Computed values

Calculations on an O atom (bonded to 1 In and 3 Zn; 2.62 Å from the defect) at an O vacancy holding one H (charge +1; as H on metal; the missing O was bonded to 1 In and 3 Zn; nearest metals In at 1.8 Å, Zn at 2.1 Å, Zn at 2.2 Å, Zn at 2.2 Å and In at 3.3 Å) in a-In-Zn-O (cation ratio In:Zn = 1:3) with DFT-r2SCAN (remark: such values missed their lab check; a learned potential made the glass) yield a ¹⁷O quadrupole coupling C_Q (eQV_zz/h) of -1.51 MHz and a quadrupole asymmetry parameter η of 0.79. With LAK on r²SCAN geometries, we obtain for an O atom (bonded to 3 In at 2.14 to 2.18 Å) in a-In-Zn-O (cation ratio In:Zn = 2:1) (quenched structure 7, no defects) (remark: such values missed their lab check; a learned potential made the glass) a ¹⁷O quadrupole coupling C_Q (eQV_zz/h) of 3.95 MHz. With LAK on r²SCAN geometries, we obtain for an O atom (bonded to 2 In and 1 Zn; 1.64 Å from the defect) at interstitial H (charge +1; as a hydroxyl; nearest metals In at 2.5 Å, In at 2.6 Å, In at 2.7 Å, In at 2.8 Å and Zn at 2.9 Å) in amorphous In-Zn oxide (In:Zn = 5:1) (remark: such values missed their lab check; a learned potential made the glass; the sign means little, as η is near 1) a ¹⁷O quadrupole coupling C_Q (eQV_zz/h) of 2.92 MHz. With LAK on r²SCAN geometries, we obtain for an O atom (bonded to 3 In and 1 Ga at 2.06 to 2.26 Å) in amorphous In-Ga-Zn oxide (In:Ga:Zn = 3:2:1) (defect-free, quenched sample 4) (remark: such values missed their lab check; a learned potential made the glass) a ¹⁷O quadrupole coupling C_Q (eQV_zz/h) of -2.49 MHz. Calculations on an O atom (bonded to 1 In and 2 Ga at 1.82 to 2.52 Å) in amorphous In-Ga oxide (In:Ga = 1:5) (defect-free, quenched sample 5) with r²SCAN with semicore states (remark: such values missed their lab check; a learned potential made the glass; the sign means little, as η is near 1) yield a ¹⁷O quadrupole coupling C_Q (eQV_zz/h) of 5.62 MHz. With HSE06 on r²SCAN geometries, we obtain for an O atom (bonded to 2 In and 2 Zn; 3.61 Å from the defect) at an O vacancy holding two H (charge 0; as two H on metals; the missing O was bonded to 3 In and 1 Zn; nearest metals In at 2.0 Å, In at 2.1 Å, Zn at 2.5 Å, In at 2.6 Å and Zn at 3.2 Å) in amorphous mixed oxide of indium, gallium and zinc in the atomic proportions 2:1:3 (remark: such values missed their lab check; a learned potential made the glass) a ¹⁷O quadrupole coupling C_Q (eQV_zz/h) of -1.71 MHz. With HSE06 on r²SCAN geometries, we obtain for an O atom (bonded to 4 In; 2.82 Å from the defect) at an O vacancy (charge 0; the missing O was bonded to 2 In and 1 Ga; nearest metals In at 1.6 Å, Ga at 1.6 Å, In at 2.3 Å, In at 3.2 Å and Ga at 3.5 Å) in amorphous In-Ga oxide (In:Ga = 3:1) (remark: such values missed their lab check; a learned potential made the glass) a ¹⁷O quadrupole coupling C_Q (eQV_zz/h) of -1.35 MHz. Calculations on an O atom (bonded to 2 Ga and 2 Zn; 2.55 Å from the defect) at interstitial H (charge +1; as a hydroxyl; nearest metals Ga at 2.3 Å, Ga at 2.4 Å, Zn at 2.5 Å, Zn at 2.6 Å and Ga at 3.1 Å) in amorphous mixed oxide of indium, gallium and zinc in the atomic proportions 1:4:1 with LAK on r²SCAN geometries (remark: such values missed their lab check; a learned potential made the glass) yield a ¹⁷O quadrupole coupling C_Q (eQV_zz/h) of 1.60 MHz. Calculations on an O atom (bonded to 1 In and 3 Ga; 3.00 Å from the defect) at interstitial H (charge +1; as a hydroxyl; nearest metals Ga at 2.4 Å, In at 2.8 Å, Ga at 2.8 Å, In at 3.0 Å and Ga at 3.1 Å) in a-In-Ga-O (cation ratio In:Ga = 1:2) with HSE06 on r²SCAN geometries (remark: such values missed their lab check; a learned potential made the glass) yield a ¹⁷O quadrupole coupling C_Q (eQV_zz/h) of 3.26 MHz. With r²SCAN with semicore states, we obtain for an O atom (bonded to 2 In and 1 Ga at 1.92 to 2.13 Å) (the lower in coupling of 2 such) in a-In-Ga-O (cation ratio In:Ga = 2:1) (quenched structure 3, no defects) (remark: such values missed their lab check; a learned potential made the glass) a ¹⁷O quadrupole coupling C_Q (eQV_zz/h) of 4.72 MHz. With LAK on r²SCAN geometries, we obtain for an O atom (bonded to 4 Zn at 1.94 to 2.10 Å) in amorphous Ga-Zn oxide (Ga:Zn = 1:5) (defect-free, quenched sample 7) (remark: such values missed their lab check; a learned potential made the glass) a ¹⁷O quadrupole coupling C_Q (eQV_zz/h) of 1.69 MHz. Calculations on an O atom (bonded to 3 Ga at 1.86 to 1.96 Å) in a-In-Ga-O (cation ratio In:Ga = 1:1) (quenched structure 6, no defects) with r²SCAN with semicore states (remark: such values missed their lab check; a learned potential made the glass) yield a ¹⁷O quadrupole coupling C_Q (eQV_zz/h) of 3.98 MHz. Calculations on an O atom (bonded to 3 Ga; 2.58 Å from the defect) at interstitial H (charge -1; as H on metal; nearest metals Zn at 1.7 Å, Ga at 1.7 Å, Ga at 2.6 Å, Ga at 2.6 Å and Ga at 3.3 Å) in amorphous Ga-Zn oxide (Ga:Zn = 5:1) with HSE06 on r²SCAN geometries (remark: such values missed their lab check; a learned potential made the glass; usually not the lowest form at this charge) yield a ¹⁷O quadrupole coupling C_Q (eQV_zz/h) of 6.77 MHz. Calculations on an O atom (bonded to 1 In, 1 Ga and 1 Zn; 2.74 Å from the defect) at an O vacancy holding one H (charge -1; as H on metal; the missing O was bonded to 1 In, 1 Ga and 1 Zn; nearest metals Zn at 1.5 Å, In at 2.1 Å, Ga at 2.5 Å, Zn at 3.3 Å and Zn at 3.4 Å) in amorphous mixed oxide of indium, gallium and zinc in the atomic proportions 5:1:3 with LAK on r²SCAN geometries (remark: such values missed their lab check; a learned potential made the glass; it may ionize in a larger cell; metals trap two of the electrons, and in HSE06 such forms are almost never as stable as charge +1) yield a ¹⁷O quadrupole coupling C_Q (eQV_zz/h) of 4.18 MHz. Calculations on an O atom (bonded to 1 In and 3 Zn; 3.63 Å from the defect) at an O vacancy (charge +2; the missing O was bonded to 1 Ga and 2 Zn; nearest metals Zn at 2.2 Å, Ga at 2.7 Å, Zn at 2.8 Å, Zn at 3.0 Å and Ga at 3.5 Å) in amorphous InGaZnO4 (cooled at 3 K/ps) with LAK on r²SCAN geometries (remark: such values missed their lab check; a learned potential made the glass; includes a lasting rearrangement of the glass) yield a ¹⁷O quadrupole coupling C_Q (eQV_zz/h) of 2.22 MHz. Calculations on an O atom (bonded to 2 In and 2 Zn; 3.22 Å from the defect) at an O vacancy with one H 3.4 Å away (charge -1; as H on metal; the missing O was bonded to 1 Ga and 2 Zn; the metals nearest to the vacant site are Zn at 1.6 Å, Zn at 1.7 Å, Zn at 2.1 Å, Zn at 2.2 Å and Zn at 3.3 Å) in amorphous mixed oxide of indium, gallium and zinc in the atomic proportions 1:1:4 with DFT-r2SCAN (remark: such values missed their lab check; a learned potential made the glass; it may ionize in a larger cell; metals trap two of the electrons, and in HSE06 such forms are almost never as stable as charge +1; includes a lasting rearrangement of the glass) yield a ¹⁷O quadrupole coupling C_Q (eQV_zz/h) of -3.22 MHz and a quadrupole asymmetry parameter η of 0.16. Calculations on an O atom (bonded to 1 In, 1 Ga and 1 Zn; 3.23 Å from the defect) at interstitial H (charge -1; as H on metal; nearest metals Ga at 1.7 Å, In at 2.2 Å, Ga at 2.8 Å, Zn at 2.9 Å and In at 3.0 Å) in amorphous In-Ga-Zn oxide (In:Ga:Zn = 2:3:1) with HSE06 on r²SCAN geometries (remark: such values missed their lab check; a learned potential made the glass; usually not the lowest form at this charge; includes a lasting rearrangement of the glass; the sign means little, as η is near 1) yield a ¹⁷O quadrupole coupling C_Q (eQV_zz/h) of -5.26 MHz. Calculations on an O atom (bonded to 4 In; 2.47 Å from the defect) at interstitial H (charge +1; as a hydroxyl; nearest metals In at 2.4 Å, Zn at 2.5 Å, In at 2.6 Å, In at 2.7 Å and In at 3.0 Å) in amorphous mixed oxide of indium, gallium and zinc in the atomic proportions 5:1:6 with DFT-r2SCAN (remark: such values missed their lab check; a learned potential made the glass) yield a ¹⁷O quadrupole coupling C_Q (eQV_zz/h) of 2.82 MHz and a quadrupole asymmetry parameter η of 0.29. With HSE06 on r²SCAN geometries, we obtain for an O atom (bonded to 1 Ga and 2 Zn; 3.94 Å from the defect) at an O vacancy holding one H (charge +1; as H on metal; the missing O was bonded to 1 Ga and 2 Zn; nearest metals Zn at 1.8 Å, Ga at 1.8 Å, Ga at 2.8 Å, Zn at 2.9 Å and Zn at 3.4 Å) in amorphous mixed oxide of indium, gallium and zinc in the atomic proportions 1:3:6 (remark: such values missed their lab check; a learned potential made the glass; the sign means little, as η is near 1) a ¹⁷O quadrupole coupling C_Q (eQV_zz/h) of -4.33 MHz. Calculations on an O atom (bonded to 2 Ga and 1 Zn; 2.78 Å from the defect) at an O vacancy with one H 3.6 Å away (charge -1; as H on metal; the missing O was bonded to 1 Ga and 3 Zn; the metals nearest to the vacant site are Zn at 1.2 Å, Ga at 1.6 Å, Zn at 2.4 Å, Ga at 3.0 Å and Ga at 3.5 Å) in amorphous mixed oxide of indium, gallium and zinc in the atomic proportions 1:3:2 with LAK on r²SCAN geometries (remark: such values missed their lab check; a learned potential made the glass; metals trap two of the electrons, and in HSE06 such forms are almost never as stable as charge +1) yield a ¹⁷O quadrupole coupling C_Q (eQV_zz/h) of 4.56 MHz. Calculations on an O atom (bonded to 1 In and 2 Zn at 1.87 to 2.11 Å) in a-In-Zn-O (cation ratio In:Zn = 1:1) (quenched structure 5, no defects) with LAK on r²SCAN geometries (remark: such values missed their lab check; a learned potential made the glass) yield a ¹⁷O quadrupole coupling C_Q (eQV_zz/h) of 4.88 MHz. With r²SCAN with semicore states, we obtain for an O atom (bonded to 2 Ga and 1 Zn at 1.85 to 2.02 Å) in amorphous Ga-Zn oxide (Ga:Zn = 2:1) (defect-free, quenched sample 4) (remark: such values missed their lab check; a learned potential made the glass) a ¹⁷O quadrupole coupling C_Q (eQV_zz/h) of 4.78 MHz. Calculations on an O atom (bonded to 2 Ga and 1 Zn; to 1 Ga and 2 Zn without the defect; 1.91 Å from the defect) at an O vacancy (charge +2; the missing O was bonded to 3 Ga; nearest metals Ga at 1.8 Å, Ga at 2.2 Å, Ga at 2.5 Å, Zn at 2.9 Å and Zn at 3.8 Å) in a-Ga-Zn-O (cation ratio Ga:Zn = 1:1) with DFT-r2SCAN (remark: such values missed their lab check; a learned potential made the glass; includes a lasting rearrangement of the glass) yield a ¹⁷O quadrupole coupling C_Q (eQV_zz/h) of 4.62 MHz and a quadrupole asymmetry parameter η of 0.17. With HSE06 on r²SCAN geometries, we obtain for an O atom (bonded to 2 Ga; to 3 Ga without the defect; 2.53 Å from the defect) at an O vacancy (charge +2; the missing O was bonded to 3 Ga; nearest metals Ga at 2.4 Å, Ga at 2.5 Å, Ga at 2.7 Å, Ga at 3.1 Å and Ga at 3.7 Å) in amorphous Ga2O3 (remark: such values missed their lab check; a learned potential made the glass; includes a lasting rearrangement of the glass) a ¹⁷O quadrupole coupling C_Q (eQV_zz/h) of 5.05 MHz.